DFT results

Calculations on the reaction Ni(iPr-dad)* → Ni(CH3CH(CH3)NCHCHNC(CH3)CH3)* + H* on Ni/Si-terminated NiSi(010) (axes b < a < c) (iPr-dad: 1,4-diisopropyl-1,4-diazabutadiene) with r²SCAN+rVV10//rev-vdW-DF2 (remark: this method puts whole depositions too far uphill; the surface itself rearranges) yield a surface reaction energy ΔE, each adsorbate in its own cell of -0.41 eV.
With optB88-vdW//rev-vdW-DF2, we obtain for the fragmentation of cyclo[CH(SiI3)CHCHCHCH] into cyclopentadienyl and SiI3 (all species adsorbed) on the Si-terminated (10-11) plane of MoSi2 in its hexagonal phase (remark: not checked against measurements; the surface itself rearranges; an adsorbate has partly split) a surface reaction energy ΔE, each adsorbate in its own cell of -0.22 eV.
Calculations on the reaction Hf(CH3O)(MeCp)(CH3)* → Hf(CH3O)(MeCp)* + CH3* on Si-terminated HfSi(210) (axes b < c < a) with optB88-vdW//rev-vdW-DF2 (remark: this method puts whole depositions too far uphill) yield a surface reaction energy ΔE, each adsorbate in its own cell of 0.64 eV.
With RPBE//rev-vdW-DF2, we obtain for the reaction HfCpNCl* → HfNCl* + (Cp)* on Hf/N-terminated HfN(100) (remark: this method puts whole depositions too far uphill) a surface reaction energy ΔE, each adsorbate in its own cell of 0.69 eV.